Simulation summary

- InGaZnO$_4$ quenched into the amorphous state at 270 K ps⁻¹, O atom (bonded to 2 In and 2 Zn; 3.33 Å from the defect) at an O vacancy holding one H (charge -1; as H on metal; the missing O was bonded to 2 In and 2 Ga; nearest metals Ga at 2.1 Å, In at 2.4 Å, Ga at 2.4 Å, In at 2.8 Å and In at 3.2 Å): r2SCAN (remark: not checked against measurements; a learned potential made the glass; it may ionize in a larger cell; metals trap two of the electrons, and in HSE06 such forms are almost never as stable as charge +1; includes a lasting rearrangement of the glass; without the cell's charged background, about 0.2 eV higher per unit of positive charge; with the core hole its sign may differ) initial-state O 1s core-level binding energy shift relative to the O average in the defect-free film 0.52 eV, initial-state ΔBE(O 1s) vs. the same atom without the defect -0.09 eV